DFT results

| crystal | symmetry | system | functional | remark | result |
|---|---|---|---|---|---|
| PbTi₃ | #223 | - | HSE | doubtful: the cells may be in different spin or electronic states, so their differences needn't come from the stated change | D(E) averaged from about 0.4 eV below to about 0.4 eV above EF 0.404 states/eV per atom |
| NbS2H | - | sheet, two layers, turned 180°, S over S | HSE06+D3 | - | ionization potential (IP) 6.95 eV |
| AsTe₂Y₃ | #164 | - | MS-PBEl | doubtful: it includes the strain energy of another functional's geometry | E_f -1.51 eV atom⁻¹ |
| CoFeNi₂ | #123 | - | MACE-MPA-0 (machine-learned potential) | - | V/N 11.2 Å³ per atom |
| MnVFeSi | F-43m | 1 + 1 superlattice | r²SCAN | not the ground state; doubtful | magnetic moment per atom 1.06 μB per atom |
| Au₃Sn | #44 | - | GGA-PBEsol | - | E_f -0.05 eV atom⁻¹ |
| BaSe₄SrTe₂ | #4 | superlattice period 2 + 2 | HSE | - | theoretical bandgap 1.83 eV |
| ordered Zr₁.₅Ti₁.₅Sn | #164 | superlattice period 2 + 2 | GGA-PBEsol | - | D(E) averaged from about 0.4 eV below to about 0.4 eV above EF 1.098 states/eV per atom |